CaPtPb2O6 (space group Cmmm), at 5 GPa
functional: r²SCAN
longest Pb bond length in the first coordination shell: 2.211 Å
ΔV/V_0: -3.461 %

Pb₇Sn₃ (space group #12), -2% biaxial strain in the (001) plane
functional: PBEsol
longest Pb bond length in the first coordination shell: 3.572 Å
strain perpendicular to the (001) plane: 2.716 %